First-principles data

At the PBE0-D3(BJ) level, the gas-phase reaction SiH3OCH3 → SiHOCH3 + H2 (remark: not checked against measurements) shows a reaction enthalpy at 298 K of 187.8 kJ/mol and a reaction entropy at 298 K and 1 bar of 113 J/(mol K).
At the r2SCAN-D4//ωB97X-D3(BJ) level, the gas-phase abstraction BBr3 + SiCl3 → BBr2 + SiBrCl3 shows a reaction enthalpy at 298 K of 29.7 kJ/mol.
According to ωB97M-V//PBE0-D3(BJ), the gas-phase reaction Al(CH3CH(CH2)CH3)2(acac) → Al(CH3CH(CH2)CH3)2 + acac (acac: acetylacetonate) (remark: not checked against measurements) has a reaction enthalpy at 298 K of 586.8 kJ/mol.
According to r2SCAN-D4//PBE0-D3(BJ), the gas-phase reaction WH2Cp2 → WHCp2 + H (remark: not checked against measurements) has a reaction enthalpy at 298 K of 303.9 kJ/mol.
According to ωB97M(2)//PBE0-D3(BJ), the gas-phase reaction ZnMe(OEt) → ZnMe(OH) + C2H4 (remark: not checked against measurements) has a reaction enthalpy at 298 K of 49.7 kJ/mol.
At the CCSD(T)//ωB97X-D3(BJ) level, the exchange reaction MoBr4(g) + BH3(g) → MoHBr3(g) + BH2Br(g) (remark: not checked against measurements) shows a reaction enthalpy at 298 K of 27.5 kJ/mol.
At the RPBE//PBE0-D3(BJ) level, the gas-phase reaction CH3NCHC(CH2)OH → CH3NCHCCH + H2O (remark: not checked against measurements) shows a reaction enthalpy at 298 K of 141.8 kJ/mol.
At the ωB97M-V//PBE0-D3(BJ) level, the gas-phase reaction In(tBu)Cl2 → InHCl2 + Me2C=CH2 (remark: not checked against measurements) shows a reaction enthalpy at 298 K of 85.2 kJ/mol, a Gibbs energy of reaction at 298 K and 1 bar of 38 kJ/mol, a Gibbs energy of reaction at 500 K and 1 bar of 3 kJ/mol and a Gibbs energy of reaction at 700 K and 1 bar of -32 kJ/mol.